First-principles data

Formula; System; Theory; Remark; Result
cubic Laves phase ZrCo2; niobium substituting for zirconium (NbZr), 25% Nb-doped; optB88-vdW; -; electronic density of states near the Fermi level (within about 0.4 eV) 1.350 states/eV per atom
Sn2Ge2TeSe3; atomically thin sheet; PBEsol; doubtful; ionization potential 4.10 eV